We ran PBE0-D3(BJ) on r²SCAN+rVV10 geometries on the reaction Al-O + HBr → Al-Br + H-O of one molecule with one Al-O bond in Al₃O₃N (amorphous) (for one typical Al–O bond of length 1.84 Å, Al bound to 4 O and 1 N, departing O bound to 3 Al, Al–O–Al angles of 95° and 122° to this bond) (remark: the same calculation in r2SCAN+rVV10 missed its lab check on reaction energies; a learned potential made the glass; other bonds change too; the search is unsure in glasses with a metal; the attacked bond doesn't fully break) and found that its reaction energy ΔE referenced to the isolated molecule and the bare glass, negative if favorable is 3.01 eV.
We ran r2SCAN on a Ga atom (bonded to 4 O; 3.79 Å from the defect) at an O vacancy holding one H (charge +1; as H on metal; the missing O was bonded to 1 Ga and 3 Zn; nearest metals Ga at 1.7 Å, Zn at 2.0 Å, Zn at 2.3 Å, Zn at 2.4 Å and Zn at 3.4 Å) in amorphous gallium zinc oxide with an atomic Ga:Zn ratio of 1:5 (remark: not checked against measurements; a learned potential made the glass; without the cell's charged background, about 0.2 eV higher per unit of positive charge; with the core hole its sign may differ) and found that its Ga 1s binding energy shift in the initial-state approximation, relative to the Ga mean in the pristine film is -0.04 eV and its change in the atom's initial-state Ga 1s binding energy on introducing the defect is 0.04 eV.
We ran one-shot HSE06 on r²SCAN+rVV10 orbitals and geometries on a vacuum-separated ZrO₂ (001) slab containing 6 cation planes and constructed from the antipolar orthorhombic structure (space group Pbca) (indexed on a 10.1 × 5.3 × 5.1 Å cell, clean surfaces, 1 Si substituting for Zr per 53 Å² cell, dopants in the central layers) (remark: not checked against measurements; the k-mesh can miss a band edge) and found that its ionisation energy on the higher-vacuum-level side is 7.68 eV, its ionization potential (IP) at the face with the lower vacuum level is 7.43 eV, its electron affinity of the surface with the higher vacuum level is 2.69 eV, its EEA on the low-vacuum-level side of the slab is 2.43 eV and its calculated bandgap (counting any surface states) is 4.99 eV.
When an O atom (bonded to 1 In, 1 Ga and 1 Zn; 3.05 Å from the defect) at an O vacancy (charge +2; the missing O was bonded to 1 In, 1 Ga and 1 Zn; nearest metals Zn at 2.4 Å, Ga at 2.8 Å, In at 2.9 Å, Ga at 3.1 Å and Ga at 3.2 Å) in amorphous In-Ga-Zn oxide (In:Ga:Zn = 1:2:1) is calculated with LAK on r²SCAN geometries (remark: such values missed their lab check; a learned potential made the glass), the ¹⁷O NMR quadrupolar coupling parameter C_Q is 5.47 MHz.
We ran transition-state theory on r²SCAN+rVV10 on the W monomer on Ru(0001) with a quarter of the first-layer atoms replaced by Cu (remark: not checked against measurements; the program warned about an electronic state; the slab's magnetism may be an artefact; the added element's arrangement is assumed) and found that its adatom hop rate per path along the easy diffusion direction at 25 °C is 9.1e-13 s⁻¹, its adatom hop rate per path along the easy diffusion direction at 100 °C is 7.6e-08 s⁻¹, its adatom hop rate per path along the easy diffusion direction at 250 °C is 0.031 s⁻¹ and its adatom hop rate per path along the easy diffusion direction at 400 °C is 39 s⁻¹.
We ran r2SCAN on C substituting for Si at the Σ5 (210)[001] symmetric tilt grain boundary in fluorite NiSi₂ (solute at the most compressed Si site of the GB, 1 atom per 1.30 nm²) (remark: not checked against measurements) and found that its segregation energy from its most stable form, off the lattice sites beside an empty Si site, in bulk NiSi2 (negative if bound) is 0.19 eV.
We ran PBE0-D3(BJ)//ωB97X-D3(BJ) on the gas-phase conversion of Mo(CH₂CHCH₂)₄ to Mo(CH₂CHCH₂)₃(SiH₃) via silylation by Si₂H₆ with release of SiH₃CH₂CHCH₂ (remark: not checked against measurements; part of the path wasn't followed, so the barrier may be higher) and found that its activation enthalpy at 298 K relative to the separated reactants on the singlet surface is 178.0 kJ mol⁻¹.
When RhAl growth by thermal ALD ([RhCl(PF₃)₂]2 → AlCl₃ → H₂) on RhAl(110) with mixed Al/Rh termination (doses: 10 Pa for 2 s then 100 Pa for 10 s then 100 Pa for 10 s, with 5 s purges) is calculated with a mean-field microkinetic model on r²SCAN+rVV10//rev-vdW-DF2 (worse than guessing on published processes) (remark: this model missed its lab check; growth from the precursor alone may be false; self-limited growth, off the film's composition), the net Al growth per cycle at 400 °C is 0.085 atoms/nm².
We ran r²SCAN on HSE06 geometries on the B–vacancy complex (B(Ga)–Va(Ga)) in ZB gallium(III) arsenide (charge -1, spin 1, about Cs symmetry, nucleus: B with 4 As at 2.12 to 2.16 Å, part of the defect, 2.12 Å from the atom with the most spin) and found that its CQ(¹¹B) is -0.34 MHz and its ∫(ρ↑ − ρ↓) dV over the atom's Voronoi cell is 0.009 electrons.
We ran PBEsol on HSE06 geometries on the In–Mg complex (In(Ga)–Mg(Ga)) in β-gallium(III) oxide (charge 0, spin 1/2, on the Ga site with 6 O at a mean 2.00 Å and the Ga site with 6 O at a mean 2.00 Å, about C1 symmetry, nucleus: Mg with 6 O at 1.97 to 2.16 Å, part of the defect, 2.13 Å from the atom with the most spin) and found that its ²⁵Mg nuclear quadrupole coupling constant is 5.03 MHz and its ∫(ρ↑ − ρ↓) dV over the atom's Voronoi cell is -0.004 electrons.
When substitutional W on the Al site in alpha-aluminum oxide in R3̄c (net spin moment: 2 μB for charge +1, 3 μB for charge 0) is calculated with r2SCAN (remark: a lower state was found), the configuration coordinate displacement ΔQ for the +1/0 transition is 0.90 amu^½ Å and the largest atomic displacement between the +1 and 0 charge states is 0.07 angstrom.
We ran HSE06 on r²SCAN geometries on an H atom (neighbours Zn at 1.60 Å (which has 3 O), Ga at 1.77 Å (4 O); nearest O at 2.37 and 2.58 Å) at interstitial H (charge -1; as H on metal; nearest metals Zn at 1.6 Å, Ga at 1.8 Å, In at 2.8 Å, In at 3.1 Å and In at 3.3 Å) in amorphous indium gallium zinc oxide with an atomic ratio of In:Ga:Zn = 2:1:2 (remark: such values missed their lab check, which had only other elements; a learned potential made the glass; usually not the lowest form at this charge) and found that its NQCC C_Q for ²H is 0.066 MHz and its η (EFG) is 0.42.
When an O atom (bonded to 2 Al at 1.74 to 1.75 Å and 1 Pt at 2.07 Å; 1.9 Å into the amorphous Al2O3 from the electrode's outer plane) in a stack of amorphous Al₂O₃ MIM capacitor with Pt(111) electrodes is calculated with LAK ΔSCF on r²SCAN geometries (remark: atoms' shifts narrowly missed their lab check; one small model of the interface; the shift's zero is unsure by a few tenths of an eV), the O 1s BE shift (reference: mean peak position in amorphous Al₂O₃, 3–5.5 Å from the metal) is -1.05 eV.
When substitutional vanadium on the Hf site in m-hafnia (charge +2, spin 1/2, about C1 symmetry, nucleus: Hf with 7 O at 2.02 to 2.25 Å, 2.2 Å from the atom with the most spin) is calculated with r²SCAN on HSE06 geometries (remark: a lower, rearranged state exists), the ∫(ρ↑ − ρ↓) dV over the atom's Voronoi cell is -0.007 electrons.
We ran PBEsol on HSE06 geometries on substitutional Be on the Si site adjacent to substitutional vanadium on the Si site in 4H-silicon carbide (4H polytype, charge 0, spin 1/2, on the hexagonal site of Si and the quasi-cubic site of Si, about C1 symmetry, nucleus: V with 4 C at 1.85 to 1.97 Å, part of the defect, 4.45 Å from the atom with the most spin) (remark: not checked against measurements) and found that its quadrupole coupling constant e²qQ/h for ⁵¹V is -3.78 MHz.
We ran r²SCAN with half a core hole on an O atom (of a hydroxyl; neighbours Ga at 1.88 Å (which has 4 O), In at 2.22 Å (5 O); H at 0.978 Å; 0.98 Å from the defect) at interstitial H (charge +1; as a hydroxyl; nearest metals Ga at 2.3 Å, Zn at 2.5 Å, In at 2.6 Å, Ga at 3.0 Å and In at 3.2 Å) in amorphous In-Ga-Zn oxide (In:Ga:Zn = 2:3:1) (1 eV broadening, energy scale calibrated to ZnO's measured peak) (remark: not checked against measurements; a learned potential made the glass) and found that its O K-edge XAS peak cross-section (1st of 2 peaks) is 1.40 Mb and its O K-edge XAS intensity at the top of peak 2 of 2 (as a cross section) is 0.44 Mb.
When substitutional Ag on the Ga site in rhombohedral ZnInGaO₄ (indium gallium zinc oxide) in R3m (1 × 10²⁰ neutral defects per cm³, ordered configuration, averaged over crystal directions) is calculated with HSE06 (partly with r²SCAN force constants) + T-matrix and Boltzmann transport (remark: the same calculation in r2SCAN missed its lab check; the real, disordered material conducts heat much less well), the lattice thermal conductivity κL at 200 K is 31.8 W m⁻¹ K⁻¹, the lattice thermal conductivity κL at 400 K is 14.5 W m⁻¹ K⁻¹ and the lattice thermal conductivity κL at 600 K is 9.46 W m⁻¹ K⁻¹.
When polar orthorhombic (Pca21) HfO2 with Li on 6.25% of the cation sites and compensating vacancies on 4.69% of the O sites (stress-free, one quasi-random Hf30Li2O61 cell) is calculated with LDA (remark: not checked against measurements; uncertain, as one strain is very soft), the K_VRH is 208 GPa and the Hill average of the shear modulus, μH is 91 GPa.
When the reaction MoO2Br2* + Si* → MoO2Br* + SiBr* on Mo(321) precovered with 5.4 Si per nm² (1.11 nm² cell) is calculated with harmonic transition-state theory on optB88-vdW//rev-vdW-DF2 (remark: the same calculation in rev-vdW-DF2 missed its lab check on clean surfaces' barriers; it may split as it lands; may be too fast, as any rise to the separated fragments isn't counted), the log10 k_fwd (s⁻¹ per site, unit coverages) at 200 °C is 5.4, the log10 k_fwd (s⁻¹ per site, unit coverages) at 300 °C is 6.7 and the log10 k_fwd (s⁻¹ per site, unit coverages) at 400 °C is 7.6.
We ran HSE06 on the Sc–vacancy complex (Sc(Hf)–Va(O)) in HfZrO₄ (HZO) in Pc (O position, neighbour shell 2 Hf + 1 Zr averaging 2.11 Å, spin moment 1 μB at q = -2, 0 μB at q = -3, metastable at q = -2) (remark: the pair isn't bound at some charges; such values missed their lab check) and found that its lattice relaxation energy in charge state -2, starting from the relaxed structure of charge state -3 is 0.91 eV, its Huang–Rhys factor S for relaxation in charge state -2 from the geometry of charge state -3 is 35, its 1D effective phonon energy ħΩ, charge -2, -2/-3 CCD is 20 meV, its lattice relaxation energy in charge state -3, starting from the relaxed structure of charge state -2 is 0.83 eV, its Huang–Rhys factor S for relaxation in charge state -3 from the geometry of charge state -2 is 27 and its 1D effective phonon energy ħΩ, charge -3, -2/-3 CCD is 23 meV.
When the gas-phase abstraction Ir(EtCp)(CO)2 + O → Ir(cyclo[C(CH2CH2)CHCHCHCH])(CO)2 + OH is calculated with r²SCAN-D4//ωB97X-D3(BJ) (remark: the same calculation in ωB97M-V missed its lab check on transition metals' reaction enthalpies), the enthalpy of reaction at 298 K is -32.0 kJ mol⁻¹.
When the band of the O-H stretch of hydrogen-bonded OH bonded to Si (the highest in wavenumber of 3 such; one mode per cell) at the reacting site after the step O-H* + SiMe3(NEt2) → O-SiMe2(NEt2)* + CH4 on SiO₂ (amorphous, surface OH: 4.1 nm⁻²) (cell covering 1.5 square nanometres) is calculated with rev-vdW-DF2 (remark: such values missed their lab check in r2SCAN+rVV10; one small patch, and a learned potential made the glass; the product may have lower forms), the harmonic frequency is 3301 cm-1.
When substitutional Bi on the Ge site in argutite (germania) is calculated with r²SCAN with HSE06 band edges (remark: spin-orbit coupling matters here, and is left out; the host's gap may be too narrow; this method missed its lab check), the donor level (1+/0) above Ev is 2.74 eV, the donor level (1+/0) below Ec is 1.02 eV, the acceptor level (0/1−) above Ev is 3.10 eV and the acceptor level (0/1−) below Ec is 0.66 eV.
We ran transition-state theory on rev-vdW-DF2//r²SCAN+rVV10 on the etch step (*Ge)Ge(OH)3 + HF(g) → *GeH + GeF(OH)3(g) (HF breaking the last Ge-Ge back bond) on Ge(111) surface with each topmost Ge atom bonded to one H atom (computational cell spanning 1.25 nm² in the surface plane) (remark: r2SCAN+rVV10 missed its lab check on barriers) and found that its common logarithm of the rate in s⁻¹ per empty site for crossing the barrier from the gas at 1 Torr and 25 °C is -19.1, its common logarithm of the rate in s⁻¹ per empty site for crossing the barrier from the gas at 1 Torr and 250 °C is -10.1, its common logarithm of the rate in s⁻¹ per empty site for crossing the barrier from the gas at 1 Torr and 600 °C is -5.3, its log10 of the rate constant in s⁻¹ for reaction from the adsorbed state at 25 °C is -17.5, its log10 of the rate constant in s⁻¹ for reaction from the adsorbed state at 250 °C is -4.7 and its log10 of the rate constant in s⁻¹ for reaction from the adsorbed state at 600 °C is 2.2.
When the Hf–Mg complex (Hf(Si)–Mg(Si)) in beta-silicon nitride (most stable geometry for each charge state) is calculated with r2SCAN (remark: the supercell may bias an open shell's anisotropy; not checked against measurements), the P_min (q = -1, EF at VBM), lowest principal value of the elastic dipole tensor Pij (P > 0 for expansion) is 17.8 eV, the intermediate principal component of the defect elastic dipole in charge state -1, Fermi energy at the valence-band maximum, positive for a defect that expands the host is 37.4 eV and the elastic dipole tensor, max. principal value (q = -1, EF at VBM, > 0 for expansion) is 39.8 eV.
We ran r2SCAN on S on N's site next to a vacancy of Al in wurtzite AlN in P63mc (net spin 1 μB at charge -1 and 0 μB at charge -2) (remark: such values missed their lab check) and found that its 0 K emission peak width (FWHM) for capture of a CBM electron by the -1 charge state is 0.55 eV and its free-to-bound emission linewidth at 0 K (hole capture in charge state -2) is 0.41 eV.
When the first transition state in the aqueous oxidation of the Si-C bond of Si(OH)F2-CH3 (a cluster model of a low-k organosilicate) by H2SO5 (3 further explicit waters, etchant at 1 mol/L, its parts already together, multistep oxidation; at this point: Si-O forms and 2 H transfers) is calculated with ωB97M-V/SMD//B3LYP-D4, the WBI of the Si–C bond to the leaving group is 0.82, the IAO partial charge of the central Si is 1.91 e, the charge of the departing C atom in the intrinsic atomic orbital basis is -0.94 e and the Wiberg index of the developing Si···O bond is 0.27.
We ran HSE06 on substitutional Rh on the Ga site in wurtzite gallium(III) nitride in P6₃mc (charge 0, spin 1, about C3v symmetry, nucleus: N with 4 Ga at 1.94 to 1.95 Å, 4.93 Å from the atom with the most spin, mean of 6 alike) and found that its isotropic hyperfine parameter A_iso of ¹⁴N is 1.87 MHz, its ¹⁴N dipolar HFCC A_dip (A∥ = A_iso + 2A_dip) is 0.32 MHz, its ¹⁴N quadrupole coupling constant e²qQ/h is -0.20 MHz, its quadrupole asymmetry parameter is 0.32, its ∫(ρ↑ − ρ↓) dV over the atom's Voronoi cell is 0.011 electrons and its s contribution to the site's PAW-sphere spin magnetisation is 0.001 electrons.
When interstitial N next to interstitial O in diamond cubic Si in Fd-3m (net spin 1 μB at charge 0 and 0 μB at charge -1) is calculated with HSE06 (remark: one charge is never the lowest (negative U)), the acceptor level (0/1−) above Ev is 1.02 eV and the acceptor level (0/1−) below Ec is 0.12 eV.
We ran TASK on nitrogen on the oxygen site with added fluorine near the interface of a-Al₂O₃ on a-InGaZnO₄ (6.5 Å deep in a-InGaZnO₄, measured from interface 1) (remark: one site in one model; one charge is only metastable; the glass itself may hold the carrier; includes a wider rearrangement of the stack; an unsure charge correction; its depth differs with its charge; the same calculation in HSE06 missed its lab check) and found that its ε(+5/+4) − E_VBM, a-InGaZnO₄ is -0.37 eV.
We ran r²SCAN-D4//ωB97X-D3(BJ) on the gas-phase ion-pair formation e⁻ + CoCp(C4H6) → CoCp⁻ + 1,3-C4H6⁺ + e⁻ (ligand: butadiene) (remark: not checked against measurements; the double hybrid and the other functionals disagree; a structure keeps a stray imaginary mode) and found that its thermochemical threshold Eth(0 K) is 10.76 eV.
We ran DD-RSH-CAM on B on S's site in Zn4SeS3 in P-43m (an ordered alloy) and found that its 300 K emission peak width (FWHM) for capture of a CBM electron by the 0 charge state is 0.41 eV.